Calculated properties

* ordered Mg0.5Zn0.5O (space group P4/mmm, No. 123), uniaxial strain ∥ [100]: -1.5%: GGA-PBEsol softest optical mode frequency at q = 0 (negative if unstable) 183.8 cm⁻¹, relative permittivity εr (electronic contribution, averaged over directions) 4.255
* thortveitite-type indium germanate, uniaxial strain ∥ [010]: -2%: GGA-PBEsol softest optical mode frequency at q = 0 (negative if unstable) -51.42 cm⁻¹, relative permittivity εr (electronic contribution, averaged over directions) 3.943, mean long-wavelength refractive index 1.986
* CuPt-ordered Ga2PAs (space group R3m), +0.8% uniaxial strain along [0001]: GGA-PBE softest optical mode frequency at q = 0 (negative if unstable) 70.14 cm⁻¹
* Ga4P3As (space group Amm2): GGA-PBE softest optical mode frequency at q = 0 (negative if unstable) 68.09 cm⁻¹
* ordered Ge0.1Si0.9 (space group Imm2, No. 44): PET-OMAD-S (machine-learned potential) softest optical mode frequency at q = 0 (negative if unstable) 92.49 cm⁻¹
* Ca3CSe (space group Pm-3m, No. 221), in the unit cell of Ca3CTe: LDA softest optical mode frequency at q = 0 (negative if unstable) -48.73 cm⁻¹
* TaSiCSn (space group Pmm2, No. 25): GGA-PBE softest optical mode frequency at q = 0 (negative if unstable) 74.79 cm⁻¹
* MgZn2O3 (space group I-4m2), +2.4% biaxial strain in the (001) plane, other dimensions held: SevenNet-l3i5 (machine-learned potential) softest optical mode frequency at q = 0 (negative if unstable) 121.2 cm⁻¹
* ScInAlN3 (space group P3m1, No. 156), in the unit cell of ScInGaN3: GGA-PBEsol softest optical mode frequency at q = 0 (negative if unstable) 123.7 cm⁻¹, relative permittivity εr (electronic contribution, averaged over directions) 8.415, mean long-wavelength refractive index 2.901, double refraction (ne − no) -0.014
* ordered Sn0.5Si0.5O2 (space group P2, No. 3): rigid-ion Morse (force field) softest optical mode frequency at q = 0 (negative if unstable) 48.02 cm⁻¹
* Hg4S2SeTe (space group R3m, No. 160): PET-OMAD-S (machine-learned potential) softest optical mode frequency at q = 0 (negative if unstable) 18.30 cm⁻¹
* SrFBr (space group P63/mmc): GGA-PBE softest optical mode frequency at q = 0 (negative if unstable) 60.53 cm⁻¹
* ordered InP0.625As0.375 (space group Pm, No. 6): SevenNet-0+D3(BJ) (machine-learned potential) softest optical mode frequency at q = 0 (negative if unstable) 51.18 cm⁻¹
* Rb2NaBiF6 (space group P4/mmm, No. 123), in the unit cell of Cs2NaBiF6: GGA-PBEsol softest optical mode frequency at q = 0 (negative if unstable) -75.11 cm⁻¹
* In4BrClI2 (space group Cm), at 0.5 GPa: GGA-PBEsol softest optical mode frequency at q = 0 (negative if unstable) 23.44 cm⁻¹
* WC-type tungsten mononitride, under biaxial strain of -1% in the (11-20) plane: CHGNet 0.3.0 (machine-learned potential) softest optical mode frequency at q = 0 (negative if unstable) 226.3 cm⁻¹
* Hf2WTiO8 (space group Cmmm, No. 65): PET-OMat-S (machine-learned potential) softest optical mode frequency at q = 0 (negative if unstable) -258.6 cm⁻¹
* Pd2BiSn (space group P-6m2, No. 187): GGA-PBE softest optical mode frequency at q = 0 (negative if unstable) 86.62 cm⁻¹
* cubic barium fluoride (space group Fm-3m, No. 225), under biaxial strain of -3% in the (110) plane: GGA-PBE softest optical mode frequency at q = 0 (negative if unstable) 169.6 cm⁻¹, relative permittivity εr (electronic contribution, averaged over directions) 2.349 [measured: unstrained BaF2 (Fm-3m): electronic permittivity 2.18]
* In2PAs (space group P-4m2): PET-OMAD-S (machine-learned potential) softest optical mode frequency at q = 0 (negative if unstable) 46.10 cm⁻¹
* lithium metaarsenate (space group R-3c, No. 167): LDA softest optical mode frequency at q = 0 (negative if unstable) -121.4 cm⁻¹
* cubic perovskite KPbCl3: LDA softest optical mode frequency at q = 0 (negative if unstable) -78.82 cm⁻¹
* NiPS3, sheet, +3% biaxial strain in its plane: PET-OMAD-S (machine-learned potential) softest optical mode frequency at q = 0 (negative if unstable) 58.30 cm⁻¹
* Cd4SeTe3 (space group P3m1): SevenNet-l3i5 (machine-learned potential) softest optical mode frequency at q = 0 (negative if unstable) 23.17 cm⁻¹